At the r²SCAN+rVV10 level, a Cl atom (bonded to H, and to Ru of the surface) of intact adsorbed HCl on bare Ru(0001) (coverage 0.99 per nm²) (remark: at best metastable, as a reacted form is lower) shows a bond length Cl-H of 1.30 Å, a bond length Cl-Ru (to the surface) of 2.57 Å and a height above the adsorbate-free surface's top heavy atom of 2.6 Å.